Q: What does r²SCAN, with independent particles give for LaPd2Ga3 in P6/mmm, No. 191?
A: The thin-film extinction coefficient (k) at λ = 193 nm is 2.16 and the refractive index n of the film at 193 nm is 1.52.

Task: estimate the r²SCAN with the gap of HSE06, with independent particles result for CuInTe2 in I-42d, No. 122.
Answer: thin-film extinction coefficient (k) at λ = 193 nm 2.17, refractive index n of the film at 193 nm 1.89 and thickness needed to block 193 nm light to OD 3 49 nm

Q: What does r²SCAN+rVV10, with independent particles give for Na2Sn2Bi in Cmmm, No. 65?
A: The thin-film extinction coefficient (k) at λ = 193 nm is 1.96 and the refractive index n of the film at 193 nm is 0.70.

Q: What does r²SCAN, with independent particles give for VMnP in Pnma, No. 62?
A: The thin-film extinction coefficient (k) at λ = 193 nm is 2.18 and the refractive index n of the film at 193 nm is 2.04.

Q: What does r²SCAN, with independent particles give for Tc6Ru2H in Fm-3m, No. 225?
A: The thin-film extinction coefficient (k) at λ = 193 nm is 2.75 and the refractive index n of the film at 193 nm is 0.86.

Q: What does r²SCAN, with independent particles give for Cr8Rh in I4/mmm?
A: The thin-film extinction coefficient (k) at λ = 193 nm is 2.41, the refractive index n of the film at 193 nm is 0.85 and the thickness needed to block 193 nm light to OD 3 is 47 nm.

Q: What does r²SCAN+U with the gap of HSE06, with independent particles give for delafossite CuAlO2 in R-3m, No. 166?
A: The thin-film extinction coefficient (k) at λ = 193 nm is 1.40 and the refractive index n of the film at 193 nm is 1.39.

Task: estimate the r²SCAN with the gap of HSE06, with independent particles result for GeAs2Te4 in R-3m, No. 166.
Answer: thin-film extinction coefficient (k) at λ = 193 nm 1.45 and refractive index n of the film at 193 nm 1.28

Task: estimate the r²SCAN, with independent particles result for Mg2Rh3Al in P-3m1, No. 164.
Answer: thin-film extinction coefficient (k) at λ = 193 nm 1.43 and refractive index n of the film at 193 nm 1.36

Task: estimate the r²SCAN with the gap of HSE06, with independent particles result for Rb2Te3O7 in P-1, No. 2.
Answer: thin-film extinction coefficient (k) at λ = 193 nm 0.96 and refractive index n of the film at 193 nm 2.15

Q: What does r²SCAN+rVV10, with independent particles give for BaCu2Sn2 in C2/m?
A: The thin-film extinction coefficient (k) at λ = 193 nm is 1.89 and the refractive index n of the film at 193 nm is 0.98.

Q: What does r²SCAN, with independent particles give for TbDy2Ru in Pnma, No. 62?
A: The thin-film extinction coefficient (k) at λ = 193 nm is 1.73, the refractive index n of the film at 193 nm is 1.05 and the thickness needed to block 193 nm light to OD 3 is 65 nm.

Task: estimate the r²SCAN, with independent particles result for Bi6RuO12 in R-3, No. 148.
Answer: thin-film extinction coefficient (k) at λ = 193 nm 1.49 and refractive index n of the film at 193 nm 2.11

Q: What does r²SCAN, with independent particles give for SrNi2Ge in P63/mmc, No. 194?
A: The thin-film extinction coefficient (k) at λ = 193 nm is 1.47 and the refractive index n of the film at 193 nm is 1.68.

Q: What does r²SCAN, with independent particles give for La2Mn3IrSi4 in P-4m2?
A: The thin-film extinction coefficient (k) at λ = 193 nm is 2.19 and the refractive index n of the film at 193 nm is 1.86.

Q: What does r²SCAN with the gap of HSE06, with independent particles give for Ba2GdNbO6 in I4/m?
A: The thin-film extinction coefficient (k) at λ = 193 nm is 1.23, the refractive index n of the film at 193 nm is 2.42 and the thickness needed to block 193 nm light to OD 3 is 84 nm.